Calculated properties

Compound  Space group  Functional  Result
Tl4SeCl2  Cc, #9  r²SCAN+rVV10  density 7.61 g/cm³; energy above competing phases 38 meV/atom; cohesive energy 2.95 eV/atom
Sm2Ge2O7  P21/c  DFT (r2SCAN)  density 6.56 g/cm³; energy above competing phases 22 meV/atom
Y5In3  I4/mcm  DFT (r2SCAN)  density 5.73 g/cm³; energy above competing phases 0 meV/atom; cohesive energy 4.03 eV/atom; states at Fermi level 0.53 per eV per atom
CsGeSbCl6  R3, #146  r²SCAN+rVV10  density 2.86 g/cm³; energy above competing phases 47 meV/atom; cohesive energy 3.05 eV/atom
LiMgVO4  Cmcm  DFT (r2SCAN)  density 3.04 g/cm³; energy above competing phases 134 meV/atom; cohesive energy 5.36 eV/atom
TlWB3O8  P1, #1  DFT-PBEsol  density 4.66 g/cm³
matlockite-type strontium fluorochloride  -  DFT (r2SCAN)  density 3.97 g/cm³; energy above competing phases -57 meV/atom; cohesive energy 4.93 eV/atom
Au4Cd  I4/m, #87  DFT (r2SCAN)  density 16.67 g/cm³; energy above competing phases 1 meV/atom; cohesive energy 3.08 eV/atom; states at Fermi level 0.27 per eV per atom